Simulation summary

| crystal | system | functional | remark | result |
|---|---|---|---|---|
| amorphous-phase InGaZnO4 | O atom (bonded to 2 In and 2 Zn; 2.99 Å from the defect) at an O vacancy with one H 4.1 Å away (charge -1; as H on metal; the missing O was bonded to 2 Ga and 1 Zn; the metals nearest to the vacant site are In at 2.0 Å, In at 2.1 Å, In at 2.4 Å, Ga at 2.8 Å and Ga at 3.5 Å) | LAK on r2SCAN geometries | such values missed their lab check; a learned potential made the glass; it may ionize in a larger cell; metals trap two of the electrons, and in HSE06 such forms are almost never as stable as charge +1 | ¹⁷O quadrupolar coupling constant C_Q -3.35 MHz |
| amorphous InGaZnO_x (In/Ga/Zn molar ratio 10/1/1) | O atom (bonded to 3 In; 2.72 Å from the defect) at an O vacancy holding one H (charge -1; as H on metal; the missing O was bonded to 4 In; nearest metals In at 1.7 Å, In at 1.9 Å, In at 2.6 Å, In at 2.6 Å and In at 4.0 Å) | HSE06 on r2SCAN geometries | such values missed their lab check; a learned potential made the glass; it may ionize in a larger cell; metals trap two of the electrons, and in HSE06 such forms are almost never as stable as charge +1 | ¹⁷O quadrupolar coupling constant C_Q 4.61 MHz |
| amorphous Ga-Zn oxide (Ga:Zn = 2:1) | O atom (bonded to 3 Ga; 3.97 Å from the defect) at an O vacancy (charge 0; the missing O was bonded to 2 Ga and 1 Zn; nearest metals Ga at 1.4 Å, Zn at 1.7 Å, Ga at 1.8 Å, Zn at 3.3 Å and Ga at 3.5 Å) | r²SCAN | such values missed their lab check; a learned potential made the glass | ¹⁷O quadrupolar coupling constant C_Q 5.06 MHz; η (EFG) 0.62 |
| amorphous InGaO_x (In/Ga = 3/1) | O atom (bonded to 2 In and 1 Ga; 3.77 Å from the defect) at an O vacancy holding two H (charge 0; as two H on metals; the missing O was bonded to 3 In and 1 Ga; nearest metals Ga at 2.1 Å, In at 2.2 Å, In at 2.2 Å, In at 2.3 Å and In at 3.6 Å) | HSE06 on r2SCAN geometries | such values missed their lab check; a learned potential made the glass | ¹⁷O quadrupolar coupling constant C_Q 6.55 MHz |
| amorphous In-Ga-Zn oxide (In:Ga:Zn = 1:4:1) | O atom (bonded to 3 Ga; 2.66 Å from the defect) at an O vacancy holding two H (charge 0; as two H on metals; the missing O was bonded to 3 Ga; nearest metals Ga at 2.1 Å, Ga at 2.3 Å, Ga at 2.9 Å, Zn at 3.0 Å and Ga at 3.2 Å) | HSE06 on r2SCAN geometries | such values missed their lab check; a learned potential made the glass; includes a lasting rearrangement of the glass | ¹⁷O quadrupolar coupling constant C_Q 5.89 MHz |
| amorphous InGaZnO_x (In/Ga/Zn molar ratio 2/1/3) | O atom (bonded to 1 In, 1 Ga and 2 Zn at 1.86 to 2.26 Å), quenched sample no. 3, free of defects | r²SCAN | such values missed their lab check; a learned potential made the glass | ¹⁷O quadrupolar coupling constant C_Q -2.05 MHz; η (EFG) 0.49 |
| amorphous InZnO_x (In/Zn = 5/1) | O atom (bonded to 2 In and 2 Zn; 3.22 Å from the defect) at interstitial H (charge +1; as a hydroxyl; nearest metals Zn at 2.4 Å, In at 2.6 Å, Zn at 2.7 Å, In at 2.7 Å and In at 2.8 Å) | HSE06 on r2SCAN geometries | such values missed their lab check; a learned potential made the glass | ¹⁷O quadrupolar coupling constant C_Q 3.09 MHz |
| amorphous InGaO_x (In/Ga = 2/1) | O atom (bonded to 3 In and 1 Ga; 3.09 Å from the defect) at an O vacancy (charge 0; the missing O was bonded to 2 In and 1 Ga; nearest metals In at 1.6 Å, Ga at 1.7 Å, In at 2.6 Å, In at 3.3 Å and In at 3.6 Å) | LAK on r2SCAN geometries | such values missed their lab check; a learned potential made the glass; the sign means little, as η is near 1 | ¹⁷O quadrupolar coupling constant C_Q 2.13 MHz |
| amorphous InZnO_x (In/Zn = 1/3) | O atom (bonded to 1 In and 3 Zn; 2.18 Å from the defect) at an O vacancy holding two H (charge 0; as two H on metals; the missing O was bonded to 1 In and 3 Zn; nearest metals In at 2.0 Å, Zn at 2.1 Å, Zn at 2.1 Å, Zn at 2.3 Å and In at 3.3 Å) | LAK on r2SCAN geometries | such values missed their lab check; a learned potential made the glass | ¹⁷O quadrupolar coupling constant C_Q -1.50 MHz |
| amorphous InZnO_x (In/Zn = 1/1) | O atom (bonded to 4 Zn; 2.88 Å from the defect) at an O vacancy holding two H (charge 0; as two H on metals; the missing O was bonded to 3 In; nearest metals In at 1.9 Å, In at 2.3 Å, In at 2.4 Å, Zn at 3.2 Å and Zn at 3.3 Å) | r²SCAN | such values missed their lab check; a learned potential made the glass; includes a lasting rearrangement of the glass | ¹⁷O quadrupolar coupling constant C_Q 2.94 MHz; η (EFG) 0.47 |
| amorphous InGaZnO_x (In/Ga/Zn molar ratio 2/3/1) | O atom (bonded to 2 In and 2 Ga at 1.86 to 2.29 Å), quenched sample no. 7, free of defects | r²SCAN | such values missed their lab check; a learned potential made the glass | ¹⁷O quadrupolar coupling constant C_Q 3.45 MHz; η (EFG) 0.40 |
| amorphous GaZnO_x (Ga/Zn = 1/2) | O atom (bonded to 3 Zn; 2.31 Å from the defect) at interstitial H (charge -1; as a hydroxyl; nearest metals Zn at 2.3 Å, Zn at 2.4 Å, Zn at 2.6 Å, Zn at 2.7 Å and Ga at 3.0 Å) | r²SCAN | such values missed their lab check; a learned potential made the glass; metals trap two of the electrons, and in HSE06 such forms are almost never as stable as charge +1; includes a lasting rearrangement of the glass | ¹⁷O quadrupolar coupling constant C_Q 4.84 MHz; η (EFG) 0.22 |
| amorphous-phase In2O3 | O atom (bonded to 4 In; 3.90 Å from the defect) at interstitial H (charge -1; as a hydroxyl; nearest metals In at 2.5 Å, In at 2.6 Å, In at 2.7 Å, In at 2.8 Å and In at 2.9 Å) | HSE06 on r2SCAN geometries | such values missed their lab check; a learned potential made the glass; it may ionize in a larger cell; metals trap two of the electrons, and in HSE06 such forms are almost never as stable as charge +1; includes a lasting rearrangement of the glass | ¹⁷O quadrupolar coupling constant C_Q 2.97 MHz |
| amorphous Ga-Zn oxide (Ga:Zn = 1:5) | O atom (bonded to 1 Ga and 3 Zn at 1.90 to 2.18 Å), defect-free, quenched sample 7 | HSE06 on r2SCAN geometries | such values missed their lab check; a learned potential made the glass | ¹⁷O quadrupolar coupling constant C_Q -4.16 MHz |
| amorphous In-Ga-Zn oxide (In:Ga:Zn = 2:1:2) | O atom (bonded to 2 In and 2 Zn at 1.99 to 2.21 Å), defect-free, quenched sample 5 | r²SCAN | such values missed their lab check; a learned potential made the glass | ¹⁷O quadrupolar coupling constant C_Q 2.34 MHz; η (EFG) 0.67 |
| amorphous InGaO_x (In/Ga = 1/2) | O atom (bonded to 2 In and 1 Ga at 1.78 to 2.22 Å), quenched sample no. 8, free of defects | r²SCAN | such values missed their lab check; a learned potential made the glass | ¹⁷O quadrupolar coupling constant C_Q 5.71 MHz; η (EFG) 0.29 |
| amorphous InGaZnO_x (In/Ga/Zn molar ratio 1/1/4) | O atom (of a hydroxyl; neighbours Zn at 2.05 Å (which has 4 O), Zn at 2.12 Å (5 O), Zn at 2.13 Å (5 O); H at 0.965 Å; 0.97 Å from the defect) at interstitial H (charge -1; as a hydroxyl; nearest metals Zn at 2.5 Å, Zn at 2.5 Å, In at 2.7 Å, Zn at 2.7 Å and Zn at 2.8 Å) | HSE06 on r2SCAN geometries | such values missed their lab check; a learned potential made the glass; metals trap two of the electrons, and in HSE06 such forms are almost never as stable as charge +1; includes a lasting rearrangement of the glass | ¹⁷O quadrupolar coupling constant C_Q -7.38 MHz; η (EFG) 0.35 |
| amorphous GaZnO_x (Ga/Zn = 1/1) | O atom (bonded to 2 Ga and 1 Zn; 3.55 Å from the defect) at interstitial H (charge -1; as a hydroxyl; nearest metals Ga at 2.4 Å, Ga at 2.6 Å, Zn at 2.7 Å, Ga at 2.8 Å and Ga at 2.8 Å) | LAK on r2SCAN geometries | such values missed their lab check; a learned potential made the glass; metals trap two of the electrons | ¹⁷O quadrupolar coupling constant C_Q 5.48 MHz |
| amorphous InGaZnO_x (In/Ga/Zn molar ratio 1/1/2) | O atom (bonded to 2 In and 1 Ga; 3.79 Å from the defect) at an O vacancy holding two H (charge +2; as one H on metal and a hydroxyl; the missing O was bonded to 1 Ga and 2 Zn; nearest metals Ga at 1.9 Å, Zn at 2.0 Å, Zn at 2.5 Å, Ga at 3.3 Å and Zn at 3.4 Å) | LAK on r2SCAN geometries | such values missed their lab check; a learned potential made the glass | ¹⁷O quadrupolar coupling constant C_Q 4.77 MHz |
| amorphous InZnO_x (In/Zn = 2/1) | O atom (bonded to 2 In and 1 Zn; 3.33 Å from the defect) at an O vacancy (charge +2; the missing O was bonded to 2 In and 2 Zn; nearest metals Zn at 2.0 Å, In at 2.2 Å, Zn at 2.3 Å, In at 2.4 Å and In at 3.6 Å) | LAK on r2SCAN geometries | such values missed their lab check; a learned potential made the glass; includes a lasting rearrangement of the glass | ¹⁷O quadrupolar coupling constant C_Q 4.11 MHz |
| amorphous InGaZnO_x (In/Ga/Zn molar ratio 1/3/2) | O atom (bonded to 2 Ga and 1 Zn at 1.84 to 2.10 Å), quenched sample no. 8, free of defects | HSE06 on r2SCAN geometries | such values missed their lab check; a learned potential made the glass | ¹⁷O quadrupolar coupling constant C_Q 3.51 MHz |
| amorphous In-Ga-Zn oxide (In:Ga:Zn = 4:1:1) | O atom (bonded to 3 In; 3.69 Å from the defect) at an O vacancy with one H 4.1 Å away (charge -1; as H on metal; the missing O was bonded to 3 In and 1 Ga; the metals nearest to the vacant site are In at 1.6 Å, In at 1.7 Å, In at 2.5 Å, In at 3.3 Å and In at 3.4 Å) | r²SCAN | such values missed their lab check; a learned potential made the glass; it may ionize in a larger cell; metals trap two of the electrons, and in HSE06 such forms are almost never as stable as charge +1 | ¹⁷O quadrupolar coupling constant C_Q 5.77 MHz; η (EFG) 0.43 |
| amorphous InGaZnO_x (In/Ga/Zn molar ratio 3/1/2) | O atom (bonded to 2 In, 1 Ga and 1 Zn; 3.53 Å from the defect) at an O vacancy holding one H (charge -1; as H on metal; the missing O was bonded to 3 In and 1 Ga; nearest metals In at 2.0 Å, Ga at 2.1 Å, In at 2.2 Å, In at 2.2 Å and Zn at 3.3 Å) | LAK on r2SCAN geometries | such values missed their lab check; a learned potential made the glass; it may ionize in a larger cell; metals trap two of the electrons, and in HSE06 such forms are almost never as stable as charge +1 | ¹⁷O quadrupolar coupling constant C_Q -1.17 MHz |
| amorphous Ga-Zn oxide (Ga:Zn = 5:1) | O atom (bonded to 3 Ga; to 3 Ga and 1 Zn without the defect; 2.89 Å from the defect) at an O vacancy (charge 0; the missing O was bonded to 3 Ga; nearest metals Ga at 1.6 Å, Ga at 1.7 Å, Ga at 2.1 Å, Zn at 2.8 Å and Ga at 3.0 Å) | HSE06 on r2SCAN geometries | such values missed their lab check; a learned potential made the glass | ¹⁷O quadrupolar coupling constant C_Q 4.62 MHz |
| amorphous In-Ga oxide (In:Ga = 1:5) | O atom (bonded to 2 In and 1 Ga; 3.61 Å from the defect) at interstitial H (charge +1; as a hydroxyl; nearest metals Ga at 2.3 Å, Ga at 2.5 Å, Ga at 2.6 Å, Ga at 3.0 Å and Ga at 3.2 Å) | LAK on r2SCAN geometries | such values missed their lab check; a learned potential made the glass; the sign means little, as η is near 1 | ¹⁷O quadrupolar coupling constant C_Q -4.71 MHz |
| amorphous InGaO_x (In/Ga = 1/1) | O atom (bonded to 2 In and 2 Ga; 2.79 Å from the defect) at an O vacancy with one H 3.2 Å away (charge -1; as H on metal; the missing O was bonded to 1 In and 2 Ga; the metals nearest to the vacant site are In at 1.7 Å, Ga at 1.7 Å, Ga at 2.2 Å, Ga at 2.6 Å and Ga at 3.5 Å) | r²SCAN | such values missed their lab check; a learned potential made the glass; metals trap two of the electrons, and in HSE06 such forms are almost never as stable as charge +1; includes a lasting rearrangement of the glass | ¹⁷O quadrupolar coupling constant C_Q -2.72 MHz; η (EFG) 0.23 |
| amorphous InGaZnO_x (In/Ga/Zn molar ratio 3/1/1) | O atom (bonded to 4 In; 3.69 Å from the defect) at an O vacancy (charge +2; the missing O was bonded to 4 In; nearest metals In at 2.2 Å, In at 2.6 Å, In at 2.7 Å, In at 3.1 Å and In at 3.6 Å) | r²SCAN | such values missed their lab check; a learned potential made the glass | ¹⁷O quadrupolar coupling constant C_Q -1.72 MHz; η (EFG) 0.87 |
| amorphous InZnO_x (In/Zn = 1/2) | O atom (bonded to 2 In and 2 Zn; 3.66 Å from the defect) at an O vacancy (charge +2; the missing O was bonded to 2 In and 2 Zn; nearest metals Zn at 1.9 Å, In at 1.9 Å, Zn at 2.0 Å, In at 2.5 Å and Zn at 3.0 Å) | LAK on r2SCAN geometries | such values missed their lab check; a learned potential made the glass | ¹⁷O quadrupolar coupling constant C_Q 1.25 MHz |
| amorphous InGaZnO_x (In/Ga/Zn molar ratio 5/1/6) | O atom (bonded to 2 In and 2 Zn at 1.99 to 2.31 Å), quenched sample no. 6, free of defects | r²SCAN | such values missed their lab check; a learned potential made the glass | ¹⁷O quadrupolar coupling constant C_Q 5.91 MHz; η (EFG) 0.15 |
| amorphous InGaZnO_x (In/Ga/Zn molar ratio 1/3/6) | O atom (bonded to 1 In and 3 Zn; 3.01 Å from the defect) at an O vacancy holding two H (charge +2; as one H on metal and a hydroxyl; the missing O was bonded to 1 Ga and 3 Zn; nearest metals Ga at 1.6 Å, Zn at 2.1 Å, Zn at 2.1 Å, Zn at 2.6 Å and In at 3.4 Å) | HSE06 on r2SCAN geometries | such values missed their lab check; a learned potential made the glass | ¹⁷O quadrupolar coupling constant C_Q 2.32 MHz |
| amorphous-phase Ga2O3 | O atom (bonded to 3 Ga at 1.87 to 1.92 Å), quenched sample no. 6, free of defects | r²SCAN | such values missed their lab check; a learned potential made the glass | ¹⁷O quadrupolar coupling constant C_Q 6.12 MHz; η (EFG) 0.25 |